Simulation summary

H at an interstitial site in amorphous In-Ga-Zn oxide (In:Ga:Zn = 5:1:3 at. ratio), realization no. 2 of the 168-atom cell by HSE06 + transition-state theory with r2SCAN prefactors (remark: a learned potential made the glass; the activation energy is too high, to judge by measurements) => log10 of the diffusivity's Arrhenius prefactor in cm²/s (charge +1, 100 to 400 °C) -0.6
H_i in amorphous In2O3, realization no. 7 of the 180-atom cell by HISS + transition-state theory with r2SCAN prefactors (remark: a learned potential made the glass; the activation energy is too high, to judge by measurements) => log10 of the diffusivity's Arrhenius prefactor in cm²/s (charge +1, 100 to 400 °C) -2.2
an O vacancy in amorphous In-Ga-Zn oxide (In:Ga:Zn = 2:3:1), 174-atom sample no. 2 by HISS + transition-state theory with r2SCAN prefactors (remark: a learned potential made the glass; not checked against measurements; corrected for the glass's own relaxation) => log10 of the diffusivity's Arrhenius prefactor in cm²/s (charge +2, 100 to 400 °C) -0.7
H at an interstitial site in amorphous In-Ga-Zn oxide (In:Ga:Zn = 1:3:6 at. ratio), realization no. 6 of the 154-atom cell by HSE06 + transition-state theory with r2SCAN prefactors (remark: a learned potential made the glass; the activation energy is too high, to judge by measurements) => log10 of the diffusivity's Arrhenius prefactor in cm²/s (charge +1, 100 to 400 °C) -1.7
oxygen vacancy (V_O) in low-density amorphous InGaZnO4 (ρ = 5.53 g/cm³), realization no. 3 of the 168-atom cell by HISS + transition-state theory with r2SCAN prefactors (remark: a learned potential made the glass; not checked against measurements; corrected for the glass's own relaxation) => log10 of the diffusivity's Arrhenius prefactor in cm²/s (charge +2, 100 to 400 °C) 0.5
interstitial H in amorphous Ga-Zn oxide (Ga:Zn = 1:2), 156-atom sample no. 5 by DD-PBE0 + transition-state theory with r2SCAN prefactors (remark: a learned potential made the glass; the activation energy is too high, to judge by measurements) => log10 of the diffusivity's Arrhenius prefactor in cm²/s (charge +1, 100 to 400 °C) -1.9
H at an interstitial site in amorphous In-Ga-Zn oxide (In:Ga:Zn = 3:2:1 at. ratio), realization no. 3 of the 174-atom cell by HSE06 + transition-state theory with r2SCAN prefactors (remark: a learned potential made the glass; the activation energy is too high, to judge by measurements) => log10 of the diffusivity's Arrhenius prefactor in cm²/s (charge +1, 100 to 400 °C) -0.2
V_O defect in amorphous Ga-Zn oxide, Ga/Zn = 1/5, realization no. 4 of the 150-atom cell by HISS + transition-state theory with r2SCAN prefactors (remark: a learned potential made the glass; not checked against measurements) => log10 of the diffusivity's Arrhenius prefactor in cm²/s (charge +2, 100 to 400 °C) -0.6